First-principles data

a fit to the RPA's screening (on r2SCAN's bands) gives α-HgI2 in P42/nmc an inverse range of the screening of 1.13 Å⁻¹.
a fit to the RPA's screening (on r2SCAN's bands) predicts that InSiHS in #11 has an inverse range of the screening of 1.09 Å⁻¹.
a fit to the RPA's screening (on r2SCAN's bands) predicts that RbCsBr5Cl in #31 has an inverse range of the screening of 1.17 Å⁻¹.
a fit to the RPA's screening (on r2SCAN's bands) predicts that ZnTl2GeTe4 in #121 has an inverse range of the screening of 1.17 Å⁻¹.
a fit to the RPA's screening (on r2SCAN's bands) predicts that wurtzite beryllium sulphide has an inverse range of the screening of 1.33 Å⁻¹.
a fit to the RPA's screening (on r2SCAN's bands) gives LiTl2GaF6 in Fm-3m an inverse range of the screening of 1.35 Å⁻¹.
a fit to the RPA's screening (on r2SCAN's bands) gives defect chalcopyrite cadmium gallium telluride an inverse range of the screening of 1.15 Å⁻¹.
a fit to the RPA's screening (on r2SCAN's bands) gives NbCs2O3F in #8 an inverse range of the screening of 1.35 Å⁻¹.
a fit to the RPA's screening (on r2SCAN's bands) predicts that indium sulfoiodide in #59 has an inverse range of the screening of 1.19 Å⁻¹.
a fit to the RPA's screening (on r2SCAN's bands) predicts that LiK2BP2 in #71 has an inverse range of the screening of 1.11 Å⁻¹.
a fit to the RPA's screening (on r2SCAN's bands) predicts that VNb3B4O16 in #115 has an inverse range of the screening of 1.47 Å⁻¹.
a fit to the RPA's screening (on r2SCAN's bands) predicts that GeCl3 in #148 has an inverse range of the screening of 1.21 Å⁻¹.